Computed values

* W₃SnS₆Se₂ (space group #156): rVV10 density of states within about 0.4 eV of the Fermi level 0.091 states/eV per atom, shear modulus (Hill average) 23.90 GPa, Young's modulus (Hill average) 62.41 GPa, elastic constant C11 184.7 GPa, elastic constant C12 51.74 GPa, elastic constant C13 12.32 GPa
* LaTi₂CoIr (space group #63): r2SCAN density of states within about 0.4 eV of the Fermi level 0.857 states/eV per atom, highest zone-centre vibration of the computed cell 313.0 cm⁻¹, energy of mixing from LaTi2Ir2 and LaTi2Co2 in the I4/mmm structure -10.84 meV/atom
* 4Hb-TaS₂, (112̄0) plane strained biaxially by -2.25%, remaining dimensions unchanged: r2SCAN+D3(BJ) density of states within about 0.4 eV of the Fermi level 0.489 states/eV per atom, energy relative to the unstrained cell 8.861 meV/atom, mean in-plane stress, positive in tension -3.484 GPa
* ScZrGe₂As₂ (space group #99): HSE06 density of states within about 0.4 eV of the Fermi level 0.412 states/eV per atom
* Sr₂Rh₃Zn (space group #166): LDA density of states within about 0.4 eV of the Fermi level 0.928 states/eV per atom
* CoS (space group #129): HSE06+D3(BJ) (remark: doubtful: it relaxed to a cell whose proportions differ from the given one's by over 8%) density of states within about 0.4 eV of the Fermi level 0.328 states/eV per atom, spin polarisation near the Fermi level 45.05 %, largest spin moment on one atom 0.759 μB
* PdAl4Si (space group I41/amd): HSE06 density of states within about 0.4 eV of the Fermi level 0.216 states/eV per atom
* HfFe₂Pd₉ (space group #164): rSCAN (remark: not the ground state) density of states within about 0.4 eV of the Fermi level 0.667 states/eV per atom, spin polarisation near the Fermi level -33.53 %, largest spin moment on one atom 3.573 μB
* Os₃RuSe₈ (space group #148): LDA density of states within about 0.4 eV of the Fermi level 0.441 states/eV per atom
* CuAu-I-type MnPd, uniaxially strained by -2.25% along [110], zero transverse strain: r2SCAN density of states within about 0.4 eV of the Fermi level 0.419 states/eV per atom, highest zone-centre vibration of the computed cell 224.7 cm⁻¹, largest spin moment on one atom 4.237 μB, energy relative to the unstrained cell 5.858 meV/atom, uniaxial stress, positive in tension -5.748 GPa [experiment: unstrained MnPd (CuAuI type, P4/mmm): ordered moment 4.4 μB (for Mn, 298 K, neutron diffraction)]
* Hf₃V₃C₅N (space group #123): optB88-vdW density of states within about 0.4 eV of the Fermi level 0.564 states/eV per atom, largest spin moment on one atom 0.494 μB
* CaY₂Ag₂Au (space group #107): HSE06 density of states within about 0.4 eV of the Fermi level 0.548 states/eV per atom
* NaCl-type LaSe: PBEsol density of states within about 0.4 eV of the Fermi level 0.537 states/eV per atom, shear modulus (Hill average) 35.35 GPa, Young's modulus (Hill average) 92.16 GPa, elastic constant C11 195.8 GPa, elastic constant C12 19.37 GPa, elastic constant C44 17.06 GPa
* ZrSc₂Al₉ (space group #164): revTPSS density of states within about 0.4 eV of the Fermi level 0.340 states/eV per atom
* Ta₂NbCN₂ (space group #6): HISS density of states within about 0.4 eV of the Fermi level 0.169 states/eV per atom
* Pd₄Te (space group #114): r2SCAN+SOC density of states within about 0.4 eV of the Fermi level 0.449 states/eV per atom
* Ca₂HfZrSb₄ (space group #10): r2SCAN density of states within about 0.4 eV of the Fermi level 0.209 states/eV per atom
* Al₅Sb₃O₃ (space group #25): SOGGA density of states within about 0.4 eV of the Fermi level 0.147 states/eV per atom
* K2PbBi2 (space group Ibam): SCAN density of states within about 0.4 eV of the Fermi level 0.532 states/eV per atom
* Y₆Pt₃Al₂Ga (space group #5): HSE06 density of states within about 0.4 eV of the Fermi level 0.610 states/eV per atom, energy of mixing from Y2PtAl and Y2PtGa in the Amm2 structure -3.284 meV/atom
* K₂AuBr₃Cl (space group #38): PBEsol (remark: doubtful: a missing or small moment may come from starting with too little spin, or none) density of states within about 0.4 eV of the Fermi level 0.294 states/eV per atom
* CoPd₃Si₈ (space group #221): AM05 density of states within about 0.4 eV of the Fermi level 0.246 states/eV per atom
* VRuCoPt (space group #47): AM05 density of states within about 0.4 eV of the Fermi level 0.879 states/eV per atom
* Sn₇Ge₆PbSi₂ (space group #6): LDA density of states within about 0.4 eV of the Fermi level 0.079 states/eV per atom, energy of mixing from Sn7Ge6Si3 and Sn7Ge6Pb3 in the Pm structure 14.00 meV/atom